Computed values

crystal & symmetry & theory & result \\
\hline
orthorhombic Au$_2$CuZrTe$_4$ & Fmm2 & PBEsol & electronic DOS in a window of about ±0.4 eV centered on the Fermi energy 0.580 states/eV per atom \\
orthorhombic CaZn$_2$Sn$_2$ & Fmmm & MACE-MPA-0 (machine-learned potential) & mean atomic volume 24.0 Å3/atom \\